Calculated properties

α-Al2O3 (R-3c), Na on Al's site, charge -2, atom: Al with 6 O at 1.89 to 1.93 Å, 2.7 Å from the defect / r2SCAN ΔSCF (remark: such values missed their lab check, which had only other elements) / Al 2p core-level binding energy shift from the defect-free crystal: -1.14 eV / Al 2p BE shift due to initial-state effects, relative to the perfect lattice: -1.15 eV / final-state contribution to the Al 2p core-level shift relative to the perfect crystal: 0.01 eV
AlN (aluminium nitride), vacancy–H complex (V(N)–Hᵢ), charge -2, atom: Al with 3 N at 1.92 to 1.97 Å, 1.9 Å from the defect / r2SCAN ΔSCF (remark: such values missed their lab check, which had only other elements) / Al 2p core-level binding energy shift from the defect-free crystal: -1.87 eV / Al 2p BE shift due to initial-state effects, relative to the perfect lattice: -1.32 eV / final-state contribution to the Al 2p core-level shift relative to the perfect crystal: -0.55 eV